Computed values

crystal  case  functional  remark  E_bind (> 0 if bound) relative to interstitial F 7.0 Å into amorphous InGaZn4O7, E_F at VBM (a-InGaZn4O7) [eV]  binding energy versus interstitial F 7.0 Å into amorphous InGaZn4O7, positive if bound, E_F at the center of the a-InGaZn4O7 band gap [eV]  E_B, positive when bound, relative to interstitial F 7.0 Å deep in amorphous InGaZn4O7, E_F = E_CBM of amorphous InGaZn4O7 [eV]
V_O + F near the interface of a-Al2O3 on a-InGaZn4O7  at a depth of 0.2 Å in amorphous Al2O3 from interface 1  HSE06  one site in one model; a nearby site is lower; a lower state of another sort isn't counted; a lower structure may be missing; not checked against measurements  -1.12  1.36  1.44